1. TaW3Si8 (#12): DFT-PBE shortest W–neighbor distance in the first coordination shell 2.624 Å, maximum first-shell bond length around tungsten 2.665 Å
2. ordered W0.5Mo0.5O3 (#4): DFT-PBEsol (remark: doubtful) shortest W–neighbor distance in the first coordination shell 1.768 Å, maximum first-shell bond length around tungsten 2.141 Å